First-principles data

Compound, Space group, Theory, Remark, Result
Rh, Fm-3m, BLYP, -, density of states within about 0.4 eV of the Fermi level 1.637 states/eV per atom
α-Sn, Fd-3m, PBE, -, density of states within about 0.4 eV of the Fermi level 0.099 states/eV per atom
Cr3Mo, Fm-3m, PBE, -, density of states within about 0.4 eV of the Fermi level 0.759 states/eV per atom
B2 MoW, Pm-3m, PBEsol, -, density of states within about 0.4 eV of the Fermi level 0.539 states/eV per atom; shear modulus (Hill average) 142.9 GPa; Young's modulus (Hill average) 370.8 GPa; highest zone-centre vibration of the computed cell 242.2 cm⁻¹; energy of mixing from Mo and W in the Im-3m structure -10.19 meV/atom; Poisson's ratio (Hill average) 0.297
NaCl-type YSe, -, PBEsol, -, density of states within about 0.4 eV of the Fermi level 0.459 states/eV per atom; shear modulus (Hill average) 35.05 GPa; Young's modulus (Hill average) 92.86 GPa; elastic constant C11 226.0 GPa; elastic constant C12 19.34 GPa; elastic constant C44 13.49 GPa
tantalum niobium boride Ta2NbB6, "R-3m, no. 166", rSCAN, doubtful, density of states within about 0.4 eV of the Fermi level 0.307 states/eV per atom
MgSc, R-3m, rev-vdW-DF2, -, density of states within about 0.4 eV of the Fermi level 1.096 states/eV per atom
Bi, Im-3m, WC, -, density of states within about 0.4 eV of the Fermi level 0.645 states/eV per atom